WCo4NiSi9 (space group R3m), -1.2% uniaxial strain along [1-100] / DFT (r2SCAN) / mean transverse normal strain: 0.364 %
CdSnS (space group P2_1/m) / DFT (PBEsol) / D(E) averaged from about 0.2 eV below to about 0.2 eV above EF: 0.272 states/eV per atom / shear modulus (VRH average): 9.57 GPa / Hill-averaged Young's modulus: 26.16 GPa / Poisson's ratio (Voigt–Reuss–Hill average): 0.367 / isotropic aggregate VP: 2.770 km s⁻¹ / transverse elastic wave velocity in the polycrystal: 1.268 km s⁻¹
RuCo8 (space group I4/mmm) / MACE-MPA-0 (machine-learned potential) / bulk elastic modulus: 201 GPa
MgCdZn4Se6 (space group P3m1) / evGW@r2SCAN / theoretical Eg (direct): 2.425 eV
orpiment (As2S3), +2% biaxial strain parallel to (010), zero out-of-plane strain / HSE06+D3(BJ) / theoretical bandgap: 2.85 eV [measured: unstrained As2S3 (orpiment, P21/c): band gap = 2.6 eV (approximate)]
CaBeNH (space group P3m1) / SevenNet-0 (machine-learned potential) (remark: without LO-TO splitting) / highest Γ-point phonon frequency: 1334 cm-1
MgCd4O5 (space group I4/m), -1% uniaxial strain along [100] / MACE-MPA-0 (machine-learned potential) / cell volume per atom: 12.8 Å3/atom
Co5CuIn6 (space group Cmmm) / SevenNet-0 (machine-learned potential) / bulk elastic modulus: 123 GPa